Simulation summary

Task: estimate the AM05 result for A15 vanadium-gallium (same cell size and shape as V3Al) (remark: doubtful).
Answer: largest on-site spin moment 0.118 μ_B

Task: estimate the hybrid DFT (HSE06) result for Ba2Zr2AsP [Imma].
Answer: enthalpy of formation -1.00 eV/atom

Task: estimate the DFT (PBEsol) result for Hf2Ta3NbN6 [P-6m2].
Answer: enthalpy of formation -1.44 eV/atom

Q: What does DFT (PBEsol) give for In3AlP3As [Pmm2]?
A: The enthalpy of formation is -0.27 eV/atom.

Task: estimate the DFT (r2SCAN) result for MgZn5Te6 [P3m1] (-1.6% (10-10) biaxial strain).
Answer: atomic volume 28.8 Å^3/atom

Task: estimate the PET-OMat-S (machine-learned potential) result for CuGa2PSe2 [I-4m2].
Answer: lowest q = 0 optical phonon frequency ν_opt (minus sign if imaginary) 63.42 cm^-1, lattice thermal conductivity (κxx + κyy + κzz)/3 at 300 K 8.150 W m⁻¹ K⁻¹, phonon thermal conductivity κph in the plane normal to c at 300 K 9.433 W m⁻¹ K⁻¹ and average lattice thermal conductivity of the isotopically pure crystal at 300 K 8.290 W m⁻¹ K⁻¹

Task: estimate the DFT (PBEsol) result for Sr6Ca2N4Se [R3m] (+1.6% biaxial strain in the (0001) plane, other dimensions held) (remark: without LO-TO splitting).
Answer: top zone-centre optical mode 413 cm^-1

Task: estimate the DFT (r2SCAN) result for Pt3Au2Cu [P-3m1] (uniaxial strain ∥ [1-100]: -1.5%).
Answer: cell parameter a 2.760 Å, cell length c 13.84 Å, mass per unit volume 18.77 g/cm3, mean distance to the closest neighbouring atom 2.688 Å, minimum first-shell coordination distance d_min of Cu 2.615 Å and maximum first-shell bond length around copper 2.804 Å

Q: What does rVV10 give for Sn2TiS3Se3 [P3m1]?
A: The polycrystalline shear modulus in the Voigt-Reuss-Hill approximation is 18.71 GPa, the Hill-averaged Young's modulus is 47.92 GPa, the elastic stiffness c11 is 108.1 GPa, the elastic stiffness c12 is 31.90 GPa and the elastic stiffness c13 is 16.08 GPa.

Task: estimate the hybrid DFT (HSE06) result for Be2Mg2SeTe3 [R3m].
Answer: bulk elastic modulus 49 GPa

Q: What does PET-MAD-S 1.6 (machine-learned potential) give for Y2C3N6 [C2/m]?
A: The atomic volume is 12.8 Å^3/atom.

Q: What does evGW0@PBEsol give for AlWN3 [Ama2]?
A: The calculated energy band gap is 2.80 eV.

Task: estimate the hybrid DFT (HSE06) result for MgLaCu2 [R-3m].
Answer: mean density of states in a window of roughly ±0.2 eV centred on EF 0.603 states/eV per atom and ⟨vF⟩ 6.336 10⁵ m/s

Task: estimate the DFT (r2SCAN) result for CuNiZn2 [P4/mmm].
Answer: intrinsic resistivity at 300 K 5.8 μΩ-cm

Task: estimate the BEEF-vdW result for Zr2TaC2N [I4/mmm].
Answer: mean density of states in a window of roughly ±0.2 eV centred on EF 0.292 states/eV per atom

Q: What does HISS give for CoNiCu4 [P2/m] (remark: doubtful: the cell isn't fully relaxed)?
A: The mean density of states in a window of roughly ±0.4 eV centred on EF is 0.239 states/eV per atom, the spin polarization near EF is -8.19 %, the largest on-site spin moment is 1.974 μ_B and the ΔH_mix relative to NiCu2 (P-3m1) and CoCu2 (P-3m1) is -117.6 meV/atom.